formula; system; method; remark; result
Cu2O(100) with 5.6 bridging OH per nm² (a model of copper's native oxide); reaction OH* + BuPO3H2 → O2P(OH)Bu* + H2O (BuPO3H2 = butylphosphonic acid), 1.43 nm² cell, gas at 10 Pa; transition-state theory on HSE06-D3(BJ)//r²SCAN+rVV10; r2SCAN+rVV10 missed its lab check on sticking probabilities; "base-10 logarithm of the per-site net rate in s⁻¹ at 150 °C, assuming no competing reactions 4.3; base-10 logarithm of the per-site net rate in s⁻¹ at 250 °C, assuming no competing reactions 4.3; base-10 logarithm of the per-site net rate in s⁻¹ at 350 °C, assuming no competing reactions 4.2; base-10 logarithm of the per-site net rate in s⁻¹ at 450 °C, assuming no competing reactions 4.0"
a-SiO2 (4.1 OH/nm²); "reaction [C5H9O2]* + HfCl4 → Cl* + [C5H9O2]HfCl3 at a full inhibitor layer of pivalic acid (bound by tBuCOOH + OH* → C5H9O2* + H2O; 2.8 per nm²), 10 Pa gas pressure, 1.45 nm² cell"; transition-state theory on ωB97M-V//r²SCAN+rVV10; "not checked against measurements; a higher saddle may lie on the way; one patch of a glass that a learned potential made; the slab has a lower form; with estimated vibrations"; "base-10 logarithm of the per-site net rate in s⁻¹ at 150 °C, assuming no competing reactions -3.3; base-10 logarithm of the per-site net rate in s⁻¹ at 250 °C, assuming no competing reactions -1.1; base-10 logarithm of the per-site net rate in s⁻¹ at 350 °C, assuming no competing reactions -1.0"
a-Al2O3 (7.2 OH/nm²); "reaction C10H23OSi* + H* → C10H24OSi at a full inhibitor layer of (dimethylamino)dimethyl(octyl)silane (bound by SiMe2(nOct)(NMe2) + H* → SiC10H23* + C2H7N; 2.7 per nm²), 1.11 nm² surface unit cell"; transition-state theory on HSE06-D3(BJ)//r²SCAN+rVV10; "r2SCAN+rVV10 missed its lab check on layers' densities and losses; crowded by its periodic images; one patch of a glass that a learned potential made; the loss may only thin the layer; the slab has a lower form"; "base-10 logarithm of the per-site net rate in s⁻¹ at 150 °C, assuming no competing reactions -2.2; base-10 logarithm of the per-site net rate in s⁻¹ at 250 °C, assuming no competing reactions 2.3; base-10 logarithm of the per-site net rate in s⁻¹ at 350 °C, assuming no competing reactions 5.3; base-10 logarithm of the per-site net rate in s⁻¹ at 450 °C, assuming no competing reactions 7.4"
bare Ru(0001); "reaction BuNH2 → C4H10N* + H* (by C-H scission; BuNH2 = butylamine), 1.01 nm² cell, gas at 10 Pa"; transition-state theory on r²SCAN+rVV10; "this method missed its lab check on sticking probabilities; assumes that the H is carried off"; "base-10 logarithm of the per-site net rate in s⁻¹ at 150 °C, assuming no competing reactions 4.5; base-10 logarithm of the per-site net rate in s⁻¹ at 250 °C, assuming no competing reactions 4.4; base-10 logarithm of the per-site net rate in s⁻¹ at 350 °C, assuming no competing reactions 4.4; base-10 logarithm of the per-site net rate in s⁻¹ at 450 °C, assuming no competing reactions 4.4"
bare W(110) slab; "reaction HfCp(NMe2)3 → C11H22HfN3* + H* (by C-H scission; HfCp(NMe2)3 = (cyclopentadienyl)tris(dimethylamido)hafnium) at a full inhibitor layer of butylamine (bound by BuNH2 → C4H10N* + ½ H2; 6.1 per nm²), 10 Pa gas pressure, 1.48 nm² cell"; transition-state theory on optB88-vdW//r²SCAN+rVV10; "not checked against measurements; from a constrained structure, not a true saddle; the final products' energy is unknown; the inhibitors move aside, over an unknown barrier; with estimated vibrations"; "base-10 logarithm of the per-site net rate in s⁻¹ at 150 °C, assuming no competing reactions -95.7; base-10 logarithm of the per-site net rate in s⁻¹ at 250 °C, assuming no competing reactions -78.8; base-10 logarithm of the per-site net rate in s⁻¹ at 350 °C, assuming no competing reactions -67.3"
bare Mo(110) slab; "reaction MoO2Cl2 → MoO2Cl* + Cl* at a full inhibitor layer of trimethylamine (bound by NMe3 → C3H8N* + ½ H2; 3.3 per nm²), less one molecule per cell,, 10 Pa gas pressure, 1.54 nm² cell"; transition-state theory on rev-vdW-DF2//r²SCAN+rVV10; "not checked against measurements; an unconfirmed saddle; its electronic state is in doubt; the product can fall back, so it assumes a further step that takes 1 s; with estimated vibrations"; "base-10 logarithm of the per-site net rate in s⁻¹ at 250 °C, assuming no competing reactions 3.7; base-10 logarithm of the per-site net rate in s⁻¹ at 400 °C, assuming no competing reactions 2.9; base-10 logarithm of the per-site net rate in s⁻¹ at 550 °C, assuming no competing reactions 2.4"
AlN(0001) fully covered by NH2 and NH3 in a 3:1 ratio, one per top Al site; reaction N-H* + MoOCl4 → N-MoCl4(OH)*, 10 Pa gas pressure, 1.00 nm² cell; transition-state theory on optB88-vdW//r²SCAN+rVV10; "r2SCAN+rVV10 missed its lab check on sticking probabilities; an electron probably moves on adsorption; other bonds change too; the adsorbed molecule is an ion; the polar slab has an unscreened field; the product can fall back, so it assumes a further step that takes 1 s; with estimated vibrations"; "base-10 logarithm of the per-site net rate in s⁻¹ at 150 °C, assuming no competing reactions -5.5; base-10 logarithm of the per-site net rate in s⁻¹ at 250 °C, assuming no competing reactions -7.1; base-10 logarithm of the per-site net rate in s⁻¹ at 350 °C, assuming no competing reactions -8.3; base-10 logarithm of the per-site net rate in s⁻¹ at 450 °C, assuming no competing reactions -9.1"
amorphous TiO2 with 4.1 OH per nm²; "reaction [C5H7O2]* + HfCl4 → Cl* + [C5H7O2]HfCl3* at a full inhibitor layer of acetylacetone (enol) (bound by Hacac + OH* → C5H7O2* + H2O; 2.0 per nm²), 1.46 nm² cell, gas at 10 Pa"; transition-state theory on r²SCAN+rVV10; "not checked against measurements; a higher saddle may lie on the way; one patch of a glass that a learned potential made; the product can fall back, so it assumes a further step that takes 1 s; with estimated vibrations"; "base-10 logarithm of the per-site net rate in s⁻¹ at 150 °C, assuming no competing reactions -10.2; base-10 logarithm of the per-site net rate in s⁻¹ at 250 °C, assuming no competing reactions -8.3; base-10 logarithm of the per-site net rate in s⁻¹ at 350 °C, assuming no competing reactions -7.0"
bare Cu(111) slab; "reaction Hf(NMe2)4 → C8H23HfN4* + H* (by C-H scission; Hf(NMe2)4 = tetrakis(dimethylamido)hafnium) at a full inhibitor layer of iodoethane (bound by EtI → C2H5* + I*; 2.7 per nm²), 10 Pa gas pressure, 1.48 nm² cell"; transition-state theory on optB88-vdW//r²SCAN+rVV10; "not checked against measurements; a product has no bond to the surface, and might desorb; assumes that the H is carried off; the inhibitors move aside, over an unknown barrier; with estimated vibrations"; "base-10 logarithm of the per-site net rate in s⁻¹ at 150 °C, assuming no competing reactions -6.5; base-10 logarithm of the per-site net rate in s⁻¹ at 250 °C, assuming no competing reactions -6.3; base-10 logarithm of the per-site net rate in s⁻¹ at 350 °C, assuming no competing reactions -6.1"
Si(100)-(2×1), with one H on each dimer atom; reaction Si-H* + Hf(MeCp)2Me2 → Si-Hf(MeCp)2Me* + CH4 (Hf(MeCp)2Me2 = dimethylbis(methylcyclopentadienyl)hafnium), 1.18 nm² cell, gas at 10 Pa; transition-state theory on ωB97M-V//r²SCAN+rVV10; "r2SCAN+rVV10 missed its lab check on sticking probabilities; crowded by its periodic images"; "base-10 logarithm of the per-site net rate in s⁻¹ at 150 °C, assuming no competing reactions -9.0; base-10 logarithm of the per-site net rate in s⁻¹ at 250 °C, assuming no competing reactions -7.6; base-10 logarithm of the per-site net rate in s⁻¹ at 350 °C, assuming no competing reactions -6.7; base-10 logarithm of the per-site net rate in s⁻¹ at 450 °C, assuming no competing reactions -6.0"
clean TiN(100) surface; "reaction [CH3O]* + Ru(PhEt)(Et-chd) → [CH3O]Ru(PhEt)* + Et-chd (Ru(PhEt)(Et-chd) = (1-ethyl-1,4-cyclohexadiene)(ethylbenzene)ruthenium) at a full inhibitor layer of trimethoxy(propyl)silane (bound by Si(nPr)(OMe)3 → SiC5H13O2* + CH3O*; 1.7 per nm²), 10 Pa gas pressure, 1.78 nm² cell"; transition-state theory on rev-vdW-DF2//r²SCAN+rVV10; "not checked against measurements; a spectator ligand has slipped on or left its metal; from a constrained structure, not a true saddle; its electronic state is in doubt; the separated products may be too high; with estimated vibrations"; "base-10 logarithm of the per-site net rate in s⁻¹ at 150 °C, assuming no competing reactions -25.3; base-10 logarithm of the per-site net rate in s⁻¹ at 250 °C, assuming no competing reactions -20.7; base-10 logarithm of the per-site net rate in s⁻¹ at 350 °C, assuming no competing reactions -17.6"
amorphous Si2N2O with 1.7 NH2, 3.4 OH and 3.4 NH per nm²; "reaction C3H9OSi* + H* → C3H10OSi at a full inhibitor layer of (dimethylamino)trimethylsilane (bound by SiMe3(NMe2) + H* → SiC3H9* + C2H7N; 2.5 per nm²), 1.18 nm² cell"; transition-state theory on r²SCAN+rVV10; "this method missed its lab check on layers' densities and losses; an upper limit; from a constrained structure, not a true saddle; its edge-sharing tetrahedra may be unusually reactive; one patch of a glass that a learned potential made; the loss may only thin the layer; the slab has a lower form; with estimated vibrations"; "base-10 logarithm of the per-site net rate in s⁻¹ at 150 °C, assuming no competing reactions -31.1; base-10 logarithm of the per-site net rate in s⁻¹ at 250 °C, assuming no competing reactions -22.6; base-10 logarithm of the per-site net rate in s⁻¹ at 350 °C, assuming no competing reactions -16.8; base-10 logarithm of the per-site net rate in s⁻¹ at 450 °C, assuming no competing reactions -12.6"
a-Si3N4 slab terminated by NH2 (4.3 nm⁻²) and NH (4.3 nm⁻²); reaction N-H* + Mo(PhEt)2 → N-Mo(PhEt)(PhEt·H)* (Mo(PhEt)2 = bis(ethylbenzene)molybdenum), 10 Pa gas pressure, 1.16 nm² cell; transition-state theory on optB88-vdW//r²SCAN+rVV10; "r2SCAN+rVV10 missed its lab check on sticking probabilities; a lower path may exist; a structure isn't fully relaxed; crowded by its periodic images; its edge-sharing tetrahedra may be unusually reactive; one patch of a glass that a learned potential made; the product can fall back, so it assumes a further step that takes 1 s; the slab has a lower form; with estimated vibrations"; "base-10 logarithm of the per-site net rate in s⁻¹ at 150 °C, assuming no competing reactions -16.4; base-10 logarithm of the per-site net rate in s⁻¹ at 250 °C, assuming no competing reactions -16.2; base-10 logarithm of the per-site net rate in s⁻¹ at 350 °C, assuming no competing reactions -16.2; base-10 logarithm of the per-site net rate in s⁻¹ at 450 °C, assuming no competing reactions -16.1"
bare Co(0001) slab; "reaction [C4H9S]* + Ru(tmm)(CO)3 → [C4H9S]Ru(tmm)(CO)2* + CO (Ru(tmm)(CO)3 = tricarbonyl(trimethylenemethane)ruthenium) at a full inhibitor layer of butanethiol (bound by BuSH → C4H9S* + ½ H2; 6.1 per nm²), 10 Pa gas pressure, 1.47 nm² cell"; transition-state theory on rev-vdW-DF2//r²SCAN+rVV10; "not checked against measurements; from a constrained structure, not a true saddle; the final products' energy is unknown; with estimated vibrations"; "base-10 logarithm of the per-site net rate in s⁻¹ at 150 °C, assuming no competing reactions -91.0; base-10 logarithm of the per-site net rate in s⁻¹ at 250 °C, assuming no competing reactions -73.9; base-10 logarithm of the per-site net rate in s⁻¹ at 350 °C, assuming no competing reactions -62.2"
a-HfO2 (6.7 OH/nm²); "reaction C2H3O2* + H2 → AcOH + H* at a full inhibitor layer of acetic acid (bound by AcOH + OH* → C2H3O2* + H2O; 6.7 per nm²), 10 Pa gas pressure, 1.19 nm² cell"; transition-state theory on rev-vdW-DF2//r²SCAN+rVV10; "r2SCAN+rVV10 missed its lab check on layers' densities and losses; an approximate top, which may be no true saddle; an unconfirmed saddle; one patch of a glass that a learned potential made; the loss may only thin the layer; with estimated vibrations"; "base-10 logarithm of the per-site net rate in s⁻¹ at 150 °C, assuming no competing reactions -20.1; base-10 logarithm of the per-site net rate in s⁻¹ at 250 °C, assuming no competing reactions -15.4; base-10 logarithm of the per-site net rate in s⁻¹ at 350 °C, assuming no competing reactions -12.2; base-10 logarithm of the per-site net rate in s⁻¹ at 450 °C, assuming no competing reactions -10.0"
amorphous InGaZnO4 with 6.9 OH per nm²; "reaction Ru(tmm)(CO)3 → Ru(tmm)(CO)2* + CO (Ru(tmm)(CO)3 = tricarbonyl(trimethylenemethane)ruthenium) at a full inhibitor layer of butanethiol (bound by BuSH + OH* → C4H9S* + H2O; 5.2 per nm²), 1.16 nm² cell, gas at 10 Pa"; transition-state theory on optB88-vdW//r²SCAN+rVV10; "not checked against measurements; from a constrained structure, not a true saddle; one patch of a glass that a learned potential made; the final products' energy is unknown; the slab has a lower form; with estimated vibrations"; "base-10 logarithm of the per-site net rate in s⁻¹ at 150 °C, assuming no competing reactions -64.3; base-10 logarithm of the per-site net rate in s⁻¹ at 250 °C, assuming no competing reactions -52.1; base-10 logarithm of the per-site net rate in s⁻¹ at 350 °C, assuming no competing reactions -43.8"
hydroxylated monoclinic ZrO2(-111) with 4.5 bridging OH nm⁻²; reaction O-H* + MoCp2H2 → O-MoH2(C5H5)* + CpH (MoCp2H2 = bis(cyclopentadienyl)dihydridomolybdenum), 10 Pa gas pressure, 1.33 nm² cell; transition-state theory on r²SCAN+rVV10; "this method missed its lab check on sticking probabilities; includes a rearrangement of the surface"; "base-10 logarithm of the per-site net rate in s⁻¹ at 150 °C, assuming no competing reactions -6.9; base-10 logarithm of the per-site net rate in s⁻¹ at 250 °C, assuming no competing reactions -5.7; base-10 logarithm of the per-site net rate in s⁻¹ at 350 °C, assuming no competing reactions -4.9; base-10 logarithm of the per-site net rate in s⁻¹ at 450 °C, assuming no competing reactions -4.3"
clean C54-TiSi2(001); "reaction C4H10O3P* → C4H9* + HO3P* at a full inhibitor layer of butylphosphonic acid (bound by BuPO3H2 → PC4H10O3* + H*; 3.8 per nm²), 1.57 nm² surface unit cell"; transition-state theory on optB88-vdW//r²SCAN+rVV10; "r2SCAN+rVV10 missed its lab check on layers' densities and losses; faster ways of decomposing weren't searched; the product can fall back, so it assumes a further step that takes 1 s; the products may lie far above their lowest places; the slab has a lower form; with estimated vibrations"; "base-10 logarithm of the per-site net rate in s⁻¹ at 150 °C, assuming no competing reactions -24.5; base-10 logarithm of the per-site net rate in s⁻¹ at 250 °C, assuming no competing reactions -19.8; base-10 logarithm of the per-site net rate in s⁻¹ at 350 °C, assuming no competing reactions -16.6; base-10 logarithm of the per-site net rate in s⁻¹ at 450 °C, assuming no competing reactions -14.3"
a-WO3 with 4.1 OH/nm² (W native oxide model); "reaction O-H* + Ru(tmm)(CO)3 → O-Ru(CO)3(tmm·H)* (Ru(tmm)(CO)3 = tricarbonyl(trimethylenemethane)ruthenium) at a full inhibitor layer of butylphosphonic acid (bound by BuPO3H2 + OH* → PC4H10O3* + H2O; 1.4 per nm²), less one molecule per cell,, 10 Pa gas pressure, 1.46 nm² cell"; transition-state theory on HSE06-D3(BJ)//r²SCAN+rVV10; "not checked against measurements; from a constrained structure, not a true saddle; one patch of a glass that a learned potential made; the product can fall back, so it assumes a further step that takes 1 s; with estimated vibrations"; "base-10 logarithm of the per-site net rate in s⁻¹ at 150 °C, assuming no competing reactions 0.3; base-10 logarithm of the per-site net rate in s⁻¹ at 250 °C, assuming no competing reactions -1.6; base-10 logarithm of the per-site net rate in s⁻¹ at 350 °C, assuming no competing reactions -3.5"